Computed values

According to MS1, Mn5Au3 [P4/mmm] (remark: not the ground state; doubtful: it includes the strain energy of another functional's geometry) has a formation energy from the elements of -0.08 eV atom⁻¹.